Calculated properties

## initially bare TiN(100), then modified (N replaced by 3 Cl: 2.8 per nm²), recoil ejection of Cl from the surface, primary knock-on atom Cl in the topmost position, 2 Cl–Ti bonds to the slab, directed along the normal toward vacuum, 0.71 nm² cell, 0 K
DFT-r2SCAN results
mean length of its Cl-Ti bonds to the surface (before the kick): 2.46 Å
Bader charge on the kicked Cl atom before the kick: -0.65 e
avg. Bader charge (bonded Ti neighbors, pre-kick): 1.75 e